bare W(110) versus amorphous SiO2 with 4.1 OH per nm², initial uptake of HfCl4 after the inhibitor iodoethane (100 Pa; a full layer wherever it stays), precursor at 10 Pa; transition-state theory on r2SCAN+rVV10 (no better than guessing on published processes) (remark: this method missed its lab check on sticking probabilities; first steps on ideal surfaces, not a film's selectivity; one patch of a glass that a learned potential made; the limits are for a further step that takes 1 s or no time; the slab has a lower form; this approach missed its lab check on selectivity; uptake on W(110) is rough); lower limit of log10 of the uptake rate on W(110) over that on SiO2 (150 °C): -17.5; lower limit of log10 of the uptake rate on W(110) over that on SiO2 (250 °C): -17.6; lower limit of log10 of the uptake rate on W(110) over that on SiO2 (350 °C): -17.6; upper limit of log10 of the uptake rate on W(110) over that on SiO2 (150 °C): -4.5; upper limit of log10 of the uptake rate on W(110) over that on SiO2 (250 °C): -4.5; upper limit of log10 of the uptake rate on W(110) over that on SiO2 (350 °C): -4.4